Q: What does r2SCAN+D4 give for C7H7NO2S4 (space group P21/c) (at 1 GPa) (remark: doubtful)?
A: The electron effective mass m* is 3.52 m₀.

Task: estimate the GLLB-SC result for In2S3 (space group Cm).
Answer: electron effective mass m* 0.33 m₀

Task: estimate the SOGGA result for triclinic C4H8N10O8 (space group #2) (at 1 GPa) (remark: doubtful).
Answer: electron effective mass m* 4.39 m₀

Q: What does r2SCAN give for monoclinic Bi2InS4I (space group #12)?
A: The electron effective mass m* is 0.37 m₀.

Experimentally, ZnO (P63mc) has an electron mass of 0.27 m_e (hexagonal, 300 K).
Task: estimate the PBEsol result for wurtzite ZnO (space group #186).
Answer: electron effective mass m* 0.13 m₀

Task: estimate the r2SCAN result for hexagonal PbZnSSe (space group #186).
Answer: electron effective mass m* 0.99 m₀

Q: What does PBEsol give for monoclinic LiAs3O8 (space group #12) (+3% biaxial strain in the (001) plane)?
A: The electron effective mass m* is 0.50 m₀.

Q: What does LAK give for cubic KBaAs (space group #216) (on the lattice of KBaSb)?
A: The electron effective mass m* is 0.24 m₀.

Task: estimate the r2SCAN result for Sr2CdO3 (space group I4/mmm).
Answer: electron effective mass m* 0.34 m₀

Q: What does rSCAN give for BeAg2SiTe3S (space group P1) (remark: doubtful)?
A: The electron effective mass m* is 0.34 m₀.

Q: What does TASK give for tetragonal CsNa2PO4 (space group #121)?
A: The electron effective mass m* is 0.49 m₀.

Task: estimate the r2SCAN result for monoclinic BaCa5O6 (space group #12) (+3% biaxial strain in the (001) plane) (remark: doubtful).
Answer: electron effective mass m* 0.57 m₀

Q: What does BLYP+D3(BJ) give for triclinic Al3AuO6 (space group #2) (at 2 GPa)?
A: The electron effective mass m* is 2.45 m₀.

Q: What does rVV10 give for triclinic C10H14O4Pt (space group #2) (remark: doubtful)?
A: The electron effective mass m* is 2.78 m₀.

Task: estimate the PBEsol+U result for cubic perovskite TlNiF3.
Answer: electron effective mass m* 0.93 m₀

Q: What does HSEsol give for rhombohedral YGaO3 (space group #161)?
A: The electron effective mass m* is 0.44 m₀.

Task: estimate the TASK result for CsPdO6I (space group P312).
Answer: electron effective mass m* 2.25 m₀

Task: estimate the MVS result for Sr3WO6 (space group C2/m) (-1% biaxial strain in the (010) plane).
Answer: electron effective mass m* 0.99 m₀

Q: What does r2SCAN give for hexagonal RbSc2TlSe4 (space group #187) (on the lattice of RbY2TlSe4)?
A: The electron effective mass m* is 1.12 m₀.

Task: estimate the r2SCAN result for monoclinic Bi2Ge2S7 (space group #12).
Answer: electron effective mass m* 0.26 m₀

Task: estimate the r2SCAN result for tetragonal ScPb2TaO6 (space group #124).
Answer: electron effective mass m* 0.30 m₀

Q: What does r2SCAN give for orthorhombic LaInO3 (space group #62)?
A: The electron effective mass m* is 0.47 m₀.

Task: estimate the SCAN result for tetragonal Pb2B2SiO7 (space group #113) (on the lattice of Ca2B2SiO7).
Answer: electron effective mass m* 0.36 m₀

Task: estimate the mBEEF result for BaHfSb2O8 (space group C2/m) (on the lattice of BaHfAs2O8).
Answer: electron effective mass m* 0.53 m₀